First-principles data

When the ligand transfer Cl* + Zn(C2H5)2 → C2H5* + ZnCl(C2H5), which hands C2H5 to a top Cu atom (originally bonded to 3 Cl) on CuCl(110) (1.60 nm² cell) is calculated with r²SCAN+rVV10 (remark: the saddle may be that of another motion; the whole slab distorted, so it may not be the real surface), the C-Cu separation at the saddle point (bond formed in the reaction) is 1.92 Å, the Zn-Cl separation at the saddle point (bond formed in the reaction) is 2.28 Å, the zinc-carbon distance in the transition-state geometry, for the bond that breaks is 3.30 Å, the chlorine-copper distance in the transition-state geometry, for the bond that breaks is 3.08 Å and the lower bound on the imaginary frequency of the transition state is 49 cm^-1.